r2SCAN predicts that PrCuO2 (space group R-3m) (remark: 4f moments left out) has a net spin moment of 0.00 Bohr magnetons per atom.
HSE06 predicts that CuGeSiAs3 (space group Cm, no. 8) has a net spin moment of 0.00 Bohr magnetons per atom.
r2SCAN predicts that CrLu7Gd8O24 (space group P-1, no. 2) (remark: the magnetic order is undecided) has a net spin moment of 0.28 Bohr magnetons per atom.
r2SCAN gives AgCa (space group Cmcm, no. 63) a net spin moment of 0.00 Bohr magnetons per atom.
r²SCAN+U gives nickel(II) aluminate (space group Pnma, no. 62) a net spin moment of 0.00 Bohr magnetons per atom.
optB86b-vdW gives TlI (space group Cmcm) a net spin moment of 0.00 Bohr magnetons per atom.
r²SCAN+rVV10 predicts that BiLaSrBaO6 (space group P-1, no. 2) has a net spin moment of 0.00 Bohr magnetons per atom.
r2SCAN predicts that praseodymium oxytelluride (space group I4/mmm, no. 139) (remark: 4f moments left out) has a net spin moment of 0.00 Bohr magnetons per atom.
BEEF-vdW predicts that antiferroelectric lead(II) zirconate has a net spin moment of 0.00 Bohr magnetons per atom.
r2SCAN predicts that AlPt11Ge24 (space group P2/m, no. 10) has a net spin moment of 0.00 Bohr magnetons per atom.
r2SCAN gives OsCePN (space group P4/nmm, no. 129) a net spin moment of 0.00 Bohr magnetons per atom.
r²SCAN+rVV10 predicts that Sn2PbTe3 (space group P-3m1, no. 164) has a net spin moment of 0.00 Bohr magnetons per atom.
r2SCAN gives Er3SbTe2 (space group Immm, no. 71) (remark: 4f moments left out) a net spin moment of 0.00 Bohr magnetons per atom.
r2SCAN gives BaCs2P2O6 (space group R-3m, no. 166) a net spin moment of 0.00 Bohr magnetons per atom.
r2SCAN gives Ce3Te4 (space group I-43d, no. 220) (remark: the magnetic order is undecided) a net spin moment of 0.57 Bohr magnetons per atom.
r²SCAN+U+rVV10 predicts that Ti2WO6 (space group P-31m) has a net spin moment of 0.22 Bohr magnetons per atom.